Simulation summary

Calculations on the band of the C-C stretch of CH3 bonded to C (mixed with the N-C stretch of CH3 bonded to N; N-C stretch of CH2 bonded to C and N; the 2nd highest in wavenumber of 3 such; one mode per cell) at the reacting site after the step Si-H* + Hf(NEtMe)4 → Si-Hf(NEtMe)3* + HNEtMe on Si(100)-(2×1), with one H on each dimer atom (1.2 nm² cell) with rev-vdW-DF2 (remark: not checked against measurements; the product may have lower forms) yield a per-cell infrared absorption intensity for light polarized normal to the surface of 0.4 km/mol.
With r²SCAN on r²SCAN+rVV10 geometries, we obtain for one NO molecule in amorphous SiO₂ containing one OH for every six silicon atoms (simulated as Si₃₆O₇₅H₆) (remark: not checked against measurements; the glass is a bond-switching model; the search can miss sites where the gas takes an electron or reacts; in some cells the top is approximate, as no saddle converged, or what the saddle joins is unconfirmed) an activation energy for permeation, from the gas phase to the top of the easiest path through the glass (median of 5 cells) of 0.74 eV and a median diffusion activation energy ED (5 cells, maximum along the most favourable pathway through the glass, measured from the most stable site) of 0.86 eV.
With r²SCAN+rVV10, we obtain for the band of the N-C stretch of CH3 bonded to N (mixed with the rock of CH3 bonded to N; N-C stretch of CH2 bonded to C and N; the 2nd highest in wavenumber of 3 such; one mode per cell) at the reacting site after the step Hf(NEtMe)4 → Hf(NEtMe)3* + NEtMe* on bare Ge(100), with buckled dimers (p(2×2)) (1.3 nm² cell) (remark: the product may have lower forms) a harmonic frequency of 1131 cm^-1.
With optB88-vdW on rev-vdW-DF2 geometries, we obtain for an ordered monolayer of the thiol C10H5F17S (R-SH → RS* + ½ H2, R = 1H,1H,2H,2H-perfluorodecyl) on pristine (111) facet of Pt (3 molecules per nm², 1 per cell) (remark: not checked against measurements; noisy by about 0.05 eV) a work function of the surface without the monolayer of 5.99 eV.
Calculations on a Sn–H defect pair (Sn_Si–Hᵢ) in low quartz (silicon dioxide) (net spin 1 μB at charge 0 and 0 μB at charge -1) with r²SCAN + one-dimensional multiphonon theory with HSE06 coupling (remark: it has rearranged away from the named sites; the carrier changes its orbital on the way; from an extrapolated curve; other routes probably dominate; such values missed their lab check badly, and real capture can be far faster) yield a direct multiphonon hole capture cross-section at room temperature, charge state -1 of 7.8e-22 cm².
With ωB97X-D3(BJ), we obtain for the gas-phase protolysis SiHCl3 + (CH3)3CNH2 → SiHCl2NHC(CH3)3 + HCl a S(TS) − S(separated reactants) at 298 K and 1 bar on the singlet spin surface of -182.4 J/(mol K) and a zero-point vibrational energy contribution to the enthalpy of activation from separated reactants along the singlet path of 3.1 kJ/mol.
With HSE06 ΔSCF, we obtain for an Al atom (bonded to 4 O at 1.76 to 1.86 Å; 2.1 Å from the defect's centre; 2.2 Å into the amorphous Al2O3 from the interface at the Ga face (0001) of GaN) at an O vacancy with added 2 H (charge +2; 0.9 Å into the amorphous Al2O3 from the interface at the Ga face (0001) of GaN) in a stack of Al2O3 on GaN(0001) (remark: atoms' shifts narrowly missed their lab check; one small model of the interface; the glass has partly ordered; the frozen core made Al's shifts 12% off in test molecules) an Al 2p chemical shift relative to the same atom in the absence of the defect of 1.54 eV.
With r2SCAN, we obtain for an O atom (bonded to 3 In and 1 Zn; 3.94 Å from the defect) at an O vacancy holding two H (charge 0; as two H on metals; the missing O was bonded to 2 In, 1 Ga and 1 Zn; nearest metals In at 2.0 Å, In at 2.2 Å, Ga at 2.3 Å, Zn at 2.8 Å and Ga at 3.3 Å) in a-InGaZnO (In:Ga:Zn = 3:1:2) (remark: not checked against measurements; a learned potential made the glass; includes a lasting rearrangement of the glass; with the core hole its sign may differ) an initial-state O 1s binding energy relative to the average for oxygen in the defect-free film of 0.05 eV and an initial-state O 1s core-level binding energy shift relative to the same atom in the defect-free structure of -0.09 eV.
Calculations on an orthorhombic (Pca2_1) HfO₂(001) ferroelectric capacitor with V-terminated VN(111) electrodes at zero bias (8 cation planes thick, rock-salt VN strained to fit the film, abrupt single-domain model, polarization counted from cubic fluorite) with PBEsol on r²SCAN+rVV10 geometries (remark: not checked against measurements) yield an out-of-plane electric field E_film (negative if opposed to the polarization P) of 2.8 MV/cm.
Calculations on an O atom (bonded to H and C, and to Si of the surface) of intact adsorbed iPrOH on Si₀.₅Ge₀.₅(100)-p(2×2) (clean, asymmetric-dimer model) (coverage 0.82 per nm²) with HSE06 ΔSCF on r²SCAN+rVV10 geometries (remark: not checked against measurements; one random arrangement of the alloy) yield an O 1s XPS chemical shift vs. O bonded to H and C in gaseous propan-2-ol of 0.80 eV.
Calculations on an ordered monolayer of the carboxylic acid C19H38O2 (R-COOH → RCOO* + H*, R = octadecyl, H* on a surface anion) on bare hexagonal La2O3(0001) with r²SCAN+rVV10 on rev-vdW-DF2 geometries (remark: not checked against measurements; a small difference, which magnifies errors; at one density or more, includes a rearrangement of the surface) yield a grafting energy per additional molecule between grafting densities of 2.99 and 3.74 nm⁻² (negative = favourable) of -4.3 eV and a grafting energy per additional molecule between grafting densities of 3.74 and 4.99 nm⁻² (negative = favourable) of -1.7 eV.
Calculations on an O atom (of a hydroxyl; neighbours Zn at 2.01 Å (which has 4 O), In at 2.28 Å (6 O), In at 2.30 Å (5 O); H at 0.987 Å; 0.99 Å from the defect) at interstitial H (charge +1; as a hydroxyl; nearest metals Zn at 2.4 Å, In at 2.6 Å, In at 2.7 Å, Zn at 2.9 Å and Zn at 3.0 Å) in amorphous InGaZnO4 (cooled at 3 K/ps) (1 eV broadening, energy scale calibrated to ZnO's measured peak) with r²SCAN with a full core hole (remark: such values missed their lab check; a learned potential made the glass) yield an oxygen K-edge photoabsorption onset (defined by σ reaching 0.25 Mb) of 533.49 eV, a centre of gravity of the oxygen K-edge X-ray absorption spectrum over 528–548 eV of 539.18 eV, a 1st peak energy in O K-XANES (of 3 peaks) of 535.2 eV, an O K-edge XAS peak position (peak 2 of 3) of 538.3 eV and an energy position of peak 3 of 3 in the O K-edge absorption spectrum of 545.3 eV.
Calculations on an added chlorine atom in amorphous Ir₄₅Ta₅₅ (mean over cells) with r2SCAN (remark: not checked against measurements; an unconverged hop may be higher; a learned potential made the glass) yield a zero-point shift in the permeation activation energy relative to Cl₂(g) of 0.03 eV.
With PBEsol, we obtain for wurtzite GaN with Gd on 33.3% of the cation sites ((0001) film at +2% biaxial strain, one quasi-random Ga32Gd16N48 cell, uniform polarization reversal through the layered hexagonal structure) (remark: the same calculation in r2SCAN+rVV10 missed its lab check; real films switch at far lower fields) an intrinsic coercive field from the maximum slope of the switching path, forward of 23.5 MV/cm and an intrinsic coercive field from the maximum slope of the switching path, backward of 23.9 MV/cm.
With ωB97M-V//ωB97X-D3(BJ), we obtain for the metathesis reaction TaH₂F₃ + BH₃ → TaH₃F₂ + BH₂F in the gas phase (remark: not checked against measurements) a ΔH_rxn at 298 K of 18.1 kJ/mol, a Gibbs free energy of reaction at 100 °C and 1 bar of 12.4 kJ/mol, a Gibbs free energy of reaction at 200 °C and 1 bar of 10.9 kJ/mol, a Gibbs free energy of reaction at 300 °C and 1 bar of 9.5 kJ/mol and a Gibbs free energy of reaction at 400 °C and 1 bar of 8.1 kJ/mol.
Calculations on an Y–H defect pair (Y_Hf–Hᵢ) in orthorhombic hafnium dioxide (HfO₂) (Pca2₁, #29) (charge +1, spin 1/2, about C1 symmetry, nucleus: O with 2 Hf at 2.10 to 2.15 Å, 1 O at 2.36 Å and 1 Y at 2.39 Å, with the most spin) with PBEsol on HSE06 geometries (remark: the electron may be partly the host's own) yield an isotropic ¹⁷O HFCC of -25.1 MHz, an A_dip(¹⁷O) (A∥ = A_iso + 2A_dip) of -69.2 MHz, a ¹⁷O quadrupolar coupling constant CQ of -6.94 MHz and a Voronoi spin population of the atom of 0.456 electrons.